molecular O2 trapped interstitially in an amorphous In/Ga/Zn oxide, In:Ga:Zn = 2:1:3, mean of void-adjacent sites; DD-PBE0 (remark: a learned potential made the glass; not checked against measurements, and a related check on crystals missed); (2−/0) defect level below the bottom of the conduction band 1.03 eV; (−/0) defect level below the bottom of the conduction band 1.11 eV; (2−/−) defect level below the bottom of the conduction band 0.96 eV
atomic F adsorbed on Si(111), with one H on each top Si atom, coverage 0.87 per nm²; r2SCAN+rVV10 (remark: a bond of the surface opens); Bader charge on the adsorbate (net, positive for electron loss) -0.89 e; change in vacuum level on adsorption 0.21 eV; absolute Hirshfeld spin moment of the adsorbate 0.02 μ_B
MoSi2 [I4/mmm], C11b structure, [001] tension at a constant hydrostatic pressure of 8 GPa, other stress components relaxed, stress and strain relative to the hydrostatic state; r²SCAN; strain enthalpy at 1% tensile strain 2.2 meV/atom; strain enthalpy at 2.5% tensile strain 13.2 meV/atom; strain enthalpy at 5% tensile strain 48.9 meV/atom; strain enthalpy at 7.5% tensile strain 102.3 meV/atom; strain enthalpy at 10% tensile strain 168.2 meV/atom
AlN(10-10), with one NH2 on each top Al and one H on each top N, band of the rock of NH2 bonded to Al (mixed with the Al-N stretch of NH2 bonded to Al; motion of the slab's own bonds; 7 modes per cell) at the reacting site before the step N-H* + HfCl4 → N-HfCl3* + HCl, 0.9 nm² cell; PBEsol (remark: not checked against measurements; rough, from few k-points); infrared intensity per cell, sum of the two in-plane polarizations 490 km/mol
gaseous [Lu(OEt)3]2; PBE0-D3(BJ); permanent electric dipole moment 0.01 D; HOMO level -6.94 eV; calculated HOMO-LUMO energy gap 6.36 eV; zero-point vibrational energy 1099.5 kJ/mol; standard molar entropy at 298 K 858 J/(mol K); harmonic vibrational frequency of the most intense IR band 1212 cm-1
the gas-phase dissociation i-C3F7I → CF3CFICF2 + F, parent molecule: heptafluoro-2-iodopropane; ωB97M-V//ωB97X-D3(BJ) (remark: not checked against measurements); 0 K bond dissociation energy 5.20 eV
O dangling bond backed by a single Al near the interface of amorphous Al2O3 deposited on monolayer WSe2, 1.0 Å into the amorphous Al2O3 from interface 2, Fermi level at the VBM of monolayer WSe2, against H2 molecules; HISS (remark: one site in one model; not converged with the cell's size; not checked against measurements); defect formation energy at charge +1, measured from the H-passivated configuration of the site 3.03 eV
fluorinated monoclinic HfO2(-111), with 18.3 F per nm², reaction HfBr* + 3 F* → Hf vacancy + HfF3Br(g) at a top Hf atom (originally bonded to already come out onto the surface, 6.3 Å from its site, and has 6 F), in a rebuilt form of the surface, 1.31 nm² cell; rev-vdW-DF2//r2SCAN+rVV10 (remark: not checked against measurements; the surface has many rebuilt forms, and lower ones may exist; the surface is metastable, as it has a lower form); energy required for desorption of the etch product 2.46 eV
bare Cu(111), reaction Hf(NMe2)4 → C8H23HfN4* + H* (by C-H scission; Hf(NMe2)4 = tetrakis(dimethylamido)hafnium) at a full inhibitor layer of benzenethiol (bound by PhSH → C6H5S* + ½ H2; 5.4 per nm²), less one molecule per cell,, 1.48 nm² cell; rev-vdW-DF2//r2SCAN+rVV10 (remark: not checked against measurements; a higher saddle may lie on the way; a surface atom is drawn up, over an unknown barrier; an unconfirmed saddle; the inhibitors move aside, over an unknown barrier); TS energy relative to separated reactants 2.36 eV; activation barrier relative to the adsorbed state 2.93 eV
amorphous SiO2 surface with an OH density of 4.1 nm⁻², reaction O-[C3H9Si]* + Ru(EtCp)2 → O-Ru(EtCp)* + [C3H9Si]EtCp (Ru(EtCp)2 = bis(ethylcyclopentadienyl)ruthenium) at a full inhibitor layer of hexamethyldisilazane (bound by SiMe3(NHSiMe3) + H* → SiC3H9* + SiC3H11N; 2.8 per nm²), less one molecule per cell,, slab cell with a surface area of 1.45 nm²; r2SCAN+rVV10 (remark: not checked against measurements; a higher saddle may lie on the way; from a constrained structure, not a true saddle; one patch of a glass that a learned potential made; the slab has a lower form); TS energy relative to separated reactants 2.99 eV; activation barrier relative to the adsorbed state 3.73 eV
the reaction HCOOH* → HCOO* + H* on Ru(0001); r2SCAN+rVV10//rev-vdW-DF2 (remark: the same calculation in rev-vdW-DF2 missed its lab check); reaction barrier measured from the adsorbed reactant 0.32 eV; apparent activation energy relative to the gas-phase reactant -0.70 eV
a-HfO2/a-InGa3Zn2O8 stack, added N atom (bonded to 1 O at 1.49 Å, 2 Ga at 1.97 Å and 1 In at 2.31 Å; 6.7 Å into the amorphous InGa3Zn2O8 from the interface) at an O vacancy with added N (charge +1; 6.7 Å into the amorphous InGa3Zn2O8 from the interface) in a stack; PBEsol ΔSCF on HSE06 geometries (remark: atoms' shifts narrowly missed their lab check; one small model of the interface; includes a wider rearrangement of the stack); N 1s BE vs. amorphous InGa3Zn2O8 VBM (calibrated to one measured line) 397.97 eV